Within hybrid DFT (HSE06), K2MnCl4Br2 (I4/mmm, No. 139) (+1.2% [001] uniaxial strain) is found to have a net spin moment of 0.33 μ_B/atom.
Ba2CoF6 (I4/mmm) was studied in DFT (r2SCAN), where its net spin moment equals 0.33 μ_B/atom.
Hf3VS4Se4 (P-3m1, No. 164) was studied in DFT (r2SCAN), where its net spin moment equals 0.09 μ_B/atom.
Ti3MoRu3Co (P4mm, No. 99) (biaxially strained by +3% in the (100) plane) was studied in DFT (PBEsol), where its net spin moment equals 0.18 μ_B/atom.